Computed values

Q: What does PBEsol on HSE06 geometries give for N on O's site next to N on O's site in cubic Y2O3 in Ia-3 (charge +2, spin 1, about C2 symmetry, nucleus: O with 4 Y at 2.17 to 2.36 Å, 4.66 Å from the atom with the most spin, mean of 2 alike)?
A: The isotropic ¹⁷O hyperfine coupling a is -1.25 MHz, the axial ¹⁷O hyperfine coupling b (A∥ = a + 2b) is -0.52 MHz, the quadrupole coupling eQVzz/h of ¹⁷O is -0.76 MHz and the net spin on the atom (in its Voronoi cell) is 0.007 electrons.

Task: estimate the optB88-vdW//rev-vdW-DF2 result for the reaction SiH$_3$Cl* → SiH$_3$* + Cl* on Si-terminated PtSi(011) (axes b < a < c) precovered with 5.1 F per nm² (surface cell area 1.58 nm²) (remark: not checked against measurements; the surface itself rearranges; the layer rearranges into a higher form than its reference, and a lower one may exist).
Answer: reaction energy (each species adsorbed separately) 0.12 eV

Q: What does rev-vdW-DF2 give for single H atom adsorbed on Mo(321) with 1.8 preadsorbed C6H5CH2CH3 per nm² (1.67 nm² cell, PhEt: ethylbenzene)?
A: The shortest bond from adsorbate H to surface Mo is 1.90 Å.

Q: What does r2SCAN+rVV10 give for the band of the Si-H stretch of SiH bonded to three Si (2 modes per cell) beside the reacting site before the step SiH2Cl2(g) → SiH2Cl* + Cl* (at two bonded surface atoms (bare Si and bare Si)) on Si(110) covered with hydrogen except at the reacting site (cell area 1.3 nm²)?
A: The harmonic wavenumber of the band's lowest mode is 2140 cm-1 and the harmonic wavenumber of the band's highest mode is 2155 cm-1.

Q: What does PBEsol give for Al substituting for Si at the coincidence interface of tetragonal MoSi2(110) with bcc Ta(110) (one solute atom per 1.06 nm², matched at 3:7 surface cells, rotated by 24.7°, Ta strained by 1.4% and -3.1%) (remark: not checked against measurements; an idealized interface, with no sites tried inside the Ta)?
A: The segregation energy from a substitutional site in bulk MoSi2 (negative if bound) (most stable site) is 0.14 eV.

Task: estimate the rev-vdW-DF2 result for an ordered monolayer of the sulfonic acid C4H10O3S (R-SO3H → RSO3* + ½ H2, R = butyl) on bare Al(111) (3.63 molecules per nm², 1 per cell) (remark: this kind of calculation missed its lab check; such changes were mostly too negative; a thicker slab binds a little more weakly).
Answer: change in work function on coating -0.58 eV

Task: estimate the HSE06 result for substitutional Sc on the Zr site paired with substitutional Ta on the Zr site (ScZr–TaZr) in m-ZrO$_2$ (charge +1, spin 1/2, about C1 symmetry, nucleus: Sc with 7 O at 2.06 to 2.27 Å, part of the defect, 2.14 Å from the atom with the most spin) (remark: not checked against measurements).
Answer: quadrupole coupling eQVzz/h of ⁴⁵Sc -5.52 MHz and field-gradient asymmetry η 0.34

Q: What does HSEsol give for substitutional F on the O site paired with substitutional Zn on the Sn site (FO–ZnSn) in tetragonal rutile SnO$_2$ (lowest-energy structure taken separately for each charge) (remark: the supercell may bias an open shell's anisotropy; not checked against measurements)?
A: The slope of the formation energy with tensile biaxial strain in the (001) plane (charge 0) is -48 meV/% and the slope of the formation energy with tensile strain under uniaxial stress along [100] (charge 0) is -9 meV/%.

Task: estimate the r2SCAN result for an In atom (bonded to 5 O; to 6 O without the defect; 2.39 Å from the defect) at an O vacancy (charge 0; the missing O was bonded to 4 In; nearest metals In at 1.4 Å, In at 2.0 Å, In at 2.4 Å, In at 2.5 Å and Zn at 3.3 Å) in amorphous indium zinc oxide with an atomic In:Zn ratio of 1:1 (remark: such values missed their lab check, which had only other elements; a learned potential made the glass).
Answer: quadrupole coupling C_Q of ¹¹⁵In -237 MHz and field-gradient asymmetry η 0.49

Task: estimate the HSE06 result for interstitial oxygen near the interfaces of a Hf$_{0.5}$Zr$_{0.5}$O$_2$/SiO$_2$ bilayer dielectric on Si(001) (0.7 Å into the amorphous SiO2 from interface 2, the first interface of SiO2 with Hf0.5Zr0.5O2, bonded to 1 Hf + 2 Zr at charge 0, bonded to 1 Hf + 2 Si at charge -2) (remark: one site in one model; one charge is only metastable; its depth differs with its charge; this method missed its lab check; includes rebonding).
Answer: mass-weighted displacement ΔQ between the charge states (-1/-2) 18.0 amu^½ Å

Task: estimate the r2SCAN on r2SCAN+rVV10 geometries result for the reaction Ga-O + NH3 → Ga-NH2 + H-O of one molecule with one Ga-O bond in amorphous Ga2O3 (lowest found in a search over such bonds) (remark: barely checked against measurements; a learned potential made the glass; probably about 0.2 eV too low, to judge by coupled cluster on molecules; the search is unsure in glasses with a metal; the attacked bond doesn't fully break; includes a lasting rearrangement of the glass).
Answer: transition-state energy (relative to the free gas and the empty glass) 0.03 eV

Q: What does HSE06 give for substitutional Si on the B site paired with a B vacancy (SiB–VB) in BN in F-43m, cubic (charge 0, spin 1, about Cs symmetry, nucleus: B with 4 N at 1.53 to 1.58 Å, 1.53 Å from the atom with the most spin, mean of 2 alike)?
A: The quadrupole coupling eQVzz/h of ¹¹B is 0.32 MHz, the field-gradient asymmetry η is 0.80, the net spin on the atom (in its Voronoi cell) is -0.006 electrons, the net s spin on the atom (in its PAW sphere) is -0.004 electrons and the net p spin on the atom (in its PAW sphere) is -0.012 electrons.

Q: What does ωB97M-V/SMD//B3LYP-D4 give for the second transition state in the aqueous cleavage of the Ge-Si bond of Ge(SiH3)(OH)2-SiH3 (a cluster model of SiGe) by HF (4 further explicit waters, etchant at 1 mol/L, direct path with no adduct; at this point: 2 H transfers)?
A: The intrinsic atomic orbital charge on the central Ge is 1.38 e and the intrinsic atomic orbital charge on the leaving Si is -0.05 e.

Task: estimate the r2SCAN result for an O atom (bonded to 1 Ga and 3 Zn; 2.62 Å from the defect) at interstitial H (charge -1; as H on metal; nearest metals Zn at 1.6 Å, Zn at 2.0 Å, Zn at 2.7 Å, Zn at 2.9 Å and Zn at 3.0 Å) in amorphous Ga-Zn oxide (Ga:Zn = 1:2) (remark: not checked against measurements; a learned potential made the glass; usually not the lowest form at this charge; includes a lasting rearrangement of the glass; without the cell's charged background, about 0.2 eV higher per unit of positive charge; with the core hole its sign may differ).
Answer: initial-state O 1s binding-energy shift (relative to its element's mean in the defect-free film) 0.45 eV and initial-state O 1s binding-energy shift (relative to the same atom without the defect) -0.13 eV

Task: estimate the r2SCAN+rVV10 result for the TiO$_2$-terminated (001) surface of tetragonal SrTiO$_3$, bare before adsorbing 7.4 HCl per nm² (1.21 nm² surface cell) (remark: a rebuilt layer, which a real surface needn't reach; from a provisional projection).
Answer: mean ICOHP of the intact back bonds to O before the modification (surface Ti bonded to 1 Cl of the added atoms) -4.84 eV and mean ICOHP of the intact back bonds to O after the modification (surface Ti bonded to 1 Cl of the added atoms) -4.49 eV

Task: estimate the r2SCAN result for the molybdenum silicide Mo$_3$Si in Pm-3n, cubic (Cr$_3$Si-type phase, under pure shear stress on (001) along [010]).
Answer: strain energy (at 21% shear strain) 218.6 meV/atom, strain energy (at 24.5% shear strain) 285.2 meV/atom and strain energy (at 28% shear strain) 355.7 meV/atom

Q: What does harmonic transition-state theory on RPBE//rev-vdW-DF2 give for the reaction Ir(MeCp)(cod)* → Ir(cyclo[C(CH2)CHCHCHCH])(cod)* + H* on Ir(211) precovered with 7.7 NH per nm² (1.82 nm² cell, cod: 1,5-cyclooctadiene) (remark: may be too fast, as any rise to the separated fragments isn't counted; the reactant is unbound in this method, so this means little)?
A: The log10 of the forward rate constant in s⁻¹ (200 °C) is -1.0, the log10 of the forward rate constant in s⁻¹ (300 °C) is 1.4 and the log10 of the forward rate constant in s⁻¹ (400 °C) is 3.1.

Task: estimate the r2SCAN+rVV10 result for the reaction Si-Si + H2S → Si-SH + H-Si of one molecule with one Si-Si bond in a-SiC:H with 42 at.% H (modeled as Si$_{40}$C$_{44}$H$_{60}$) (at one 2.39 Å bond picked for a low product, with the attacked Si bonded to 2 C and 2 Si, and the leaving Si to 1 H, 2 C and 1 Si at angles of 98°, 116° and 116° to the bond) (remark: the glass is a bond-switching model).
Answer: zero-point correction to the energy of the molecule beside the bond before it reacts (relative to the free gas and the empty glass) 0.08 eV and zero-point correction to the reaction energy (from the free gas and the empty glass) 0.11 eV

Task: estimate the RPBE result for S diffusion along the coincidence interface of Cu(111) with C-terminated 3C-SiC(-1-1-1) (matched at 13:9 surface cells, rotated by 13.9°, SiC strained by -1.4% and -1.4%) (remark: the same calculation in r2SCAN missed its lab check; an idealized interface; may depend on the cell's width).
Answer: migration barrier of the pair of substitutional S and a vacancy on Cu sites (along [-101]) 1.25 eV and migration barrier of the pair of substitutional S and a vacancy on Cu sites (along [1-21]) 1.25 eV

Q: What does r2SCAN give for substitutional Al on the Ge site paired with substitutional As on the Ge site (AlGe–AsGe) in tetragonal GeO$_2$ (charge 0, atom: As with 6 O at 1.80 to 1.87 Å, part of the defect)?
A: The Bader charge of As (ground state) is 2.79 e.

Q: What does r2SCAN on r2SCAN+rVV10 geometries give for an O atom (bonded to C, and to Hf of the surface; O-C 1.17 Å, O-surface Hf 2.45 Å; one of 2 alike) of intact adsorbed dicobalt hexacarbonyl tert-butylacetylene on bare m-HfO$_2$(-111) surface (adsorbate coverage of 0.76 per nm²) (remark: at best metastable, as a reacted form is lower)?
A: The Bader charge of O (ground state) is -1.23 e and the range of the initial-state O 1s shifts over the like atoms (highest less lowest) is 0.14 eV.

Task: estimate the PBEsol on r2SCAN+rVV10 geometries result for a perovskite (SrZrO$_3$)_8 cell with Al occupying 1 and Ta occupying 1 of the Zr positions (lowest-energy configuration found, zero stress, space group P-1, pseudocubic axes with a ≤ b ≤ c) (remark: not checked against measurements).
Answer: mean Born effective charge of Ta along a 7.19 e, mean Born effective charge of Ta along b 7.11 e, mean Born effective charge of Ta along c 6.15 e, mean Born effective charge of Al along a 3.67 e, mean Born effective charge of Al along b 3.67 e and mean Born effective charge of Al along c 3.93 e

Task: estimate the RPBE ΔSCF on r2SCAN+rVV10 geometries result for a Si atom (in Cl3Si; bonded to 3 Cl, and to 3 Co of the surface) of the adsorbed product of the step SiCl4 → SiCl3* + Cl* on bare Co(0001) surface (adsorbate coverage of 1.19 per nm²) (remark: its lab check passed, but had no case like this; the product may have lower forms).
Answer: core-level Si 2p3/2 binding energy (from the Fermi level, calibrated to one measured line) 101.27 eV

Q: What does PBEsol on HSE06 geometries give for substitutional Cr on the Zn site (CrZn) in B4 ZnO (charge +1, spin 3/2, about Cs symmetry, nucleus: Zn with 4 O at 1.95 to 1.99 Å, 3.32 Å from the atom with the most spin, mean of 2 alike)?
A: The quadrupole coupling eQVzz/h of ⁶⁷Zn is 9.77 MHz and the net spin on the atom (in its Voronoi cell) is 0.012 electrons.